With transition-state theory on optB88-vdW//r²SCAN+rVV10, we obtain for the reaction O-H* + MoOF4 → O-MoOF3* + HF on a-SiO2 (4.1 OH/nm²) (1.45 nm² cell, gas at 10 Pa) (remark: r2SCAN+rVV10 missed its lab check on sticking probabilities; one patch of a glass that a learned potential made; the slab has a lower form) an Arrhenius activation energy Ea with the adsorbed state as initial state, T = 250 °C of 0.33 eV, a log10 of the first-order rate constant for reaction of the adsorbed species, in s⁻¹, at 250 °C of 9.3, a log10 of the backward rate constant (s⁻¹) at 250 °C of 11.7 and a log10 of the reaction probability at 250 °C of -0.1.
With transition-state theory on optB88-vdW//r²SCAN+rVV10, we obtain for the reaction N-H* + Hf(NMe2)4 → N-Hf(NMe2)3* + HNMe2 (Hf(NMe2)4 = tetrakis(dimethylamido)hafnium) at a full inhibitor layer of HCOOH (bound by HCOOH + NH2* → CHO2* + NH3; 4.3 per nm²), less one molecule per cell, on NH2/NH-terminated amorphous Si3N4 (4.3 NH2/nm², 4.3 NH/nm²) (1.16 nm² cell, gas at 10 Pa) (remark: not checked against measurements; an unconfirmed saddle; its edge-sharing tetrahedra may be unusually reactive; one patch of a glass that a learned potential made; the slab has a lower form; with estimated vibrations) an Arrhenius activation energy Ea with the adsorbed state as initial state, T = 250 °C of 0.73 eV, a log10 of the first-order rate constant for reaction of the adsorbed species, in s⁻¹, at 250 °C of 6.1, a log10 of the backward rate constant (s⁻¹) at 250 °C of 8.1 and a log10 of the reaction probability at 250 °C of -4.9.
With transition-state theory on optB88-vdW//r²SCAN+rVV10, we obtain for the reaction HfCp(NMe2)3 → C11H22HfN3* + H* (by C-H scission; HfCp(NMe2)3 = (cyclopentadienyl)tris(dimethylamido)hafnium) at a full inhibitor layer of butanethiol (bound by BuSH → C4H9* + S* + ½ H2; 2.7 per nm²), less one molecule per cell, on bare tungsten(110) (1.48 nm² cell, gas at 10 Pa) (remark: not checked against measurements; an unconfirmed saddle; with estimated vibrations) an Arrhenius activation energy Ea with the adsorbed state as initial state, T = 250 °C of 0.33 eV, a log10 of the first-order rate constant for reaction of the adsorbed species, in s⁻¹, at 250 °C of 9.9, a log10 of the backward rate constant (s⁻¹) at 250 °C of 3.9 and a log10 of the reaction probability at 250 °C of -1.1.
With transition-state theory on r²SCAN+rVV10, we obtain for the reaction Ru(EtCp)(dmpd) → Ru(EtCp)* + dmpd* (Ru(EtCp)(dmpd) = (2,4-dimethylpentadienyl)(ethylcyclopentadienyl)ruthenium) on clean TiN(100) (1.16 nm² cell, gas at 10 Pa) (remark: this method missed its lab check on sticking probabilities; a higher saddle may lie on the way; crowded by its periodic images) an Arrhenius activation energy Ea with the adsorbed state as initial state, T = 250 °C of 1.23 eV, a log₁₀ of the Arrhenius prefactor for the surface reaction starting from the adsorbed state, in s⁻¹, at 250 °C of 12.5, a log10 of the first-order rate constant for reaction of the adsorbed species, in s⁻¹, at 250 °C of 0.7, a log10 of the backward rate constant (s⁻¹) at 250 °C of 0.1 and a log10 of the site-normalised forward rate (s⁻¹) at 250 °C, reverse step neglected of -2.6.